DFT results

compound & case & functional & nearest-neighbour P–B distance, charge state -3 [angstrom] \\
\hline
h-BN & P at an interstitial site & HSE06 & 1.95 \\